{"formula": "Ca2MgN2", "sg": "C2/m", "case": "-0.5% biaxial strain in the (001) plane", "xc": "r2SCAN", "lowest zone-center optical phonon frequency (negative if imaginary) [cm^-1]": 147.6}
{"formula": "Ruddlesden–Popper Ba3Hf2S7", "sg": "I4/mmm, tetragonal", "xc": "r2SCAN", "formation energy [eV per atom]": -2.22}
{"formula": "TaRu2Al3", "sg": "P4mm, tetragonal", "xc": "PBEsol", "formation energy [eV per atom]": -0.54}
{"formula": "ordered W0.25Mo0.75Se2", "sg": "P-6m2, hexagonal", "case": "-0.75% uniaxial strain parallel to [11-20]", "xc": "r²SCAN+rVV10", "theoretical E_g (direct) [eV]": 1.405}
{"formula": "ordered Ba0.5Ca0.5", "sg": "P4/mmm, tetragonal", "xc": "r²SCAN+D4", "D(E) averaged from about 0.2 eV below to about 0.2 eV above E_F [states/eV per atom]": 1.695, "average Fermi velocity [10⁵ m/s]": 2.418}
{"formula": "CuHg2GaTe4", "sg": "Cm, monoclinic", "xc": "PBEsol", "atomic volume [A^3/atom]": 30.4}
{"formula": "CaHgF4", "sg": "P4/mmm, tetragonal", "case": "SL with (m, n) = (1, 1)", "xc": "TASK", "m_e* [m_0]": 0.66}
{"formula": "ZrRh2Li", "sg": "P4/mmm, tetragonal", "case": "+3.6% shear deformation between [110] and [001]", "xc": "PBEsol", "remark": "without LO-TO splitting", "top zone-centre optical mode [cm^-1]": 459}